First-principles data

Formula; Symmetry; Method; Result
FeRh3Bi12; R-3, No. 148; LDA; "density ρ 11.13 g/cm³; DOS(EF) 0.57 per eV per atom"
Ni2ScNbO6; P21; r2SCAN+U; "density ρ 5.34 g/cm³; decomposition energy (negative if stable) 33 meV atom⁻¹"
ClF·HF; P21; rev-vdW-DF2; "density ρ 1.92 g/cm³; decomposition energy (negative if stable) 75 meV atom⁻¹"
SrAl3B; P4mm, No. 99; r²SCAN; "density ρ 3.05 g/cm³; decomposition energy (negative if stable) 23 meV atom⁻¹; cohesive energy Ec 4.06 eV/atom; DOS(EF) 0.22 per eV per atom"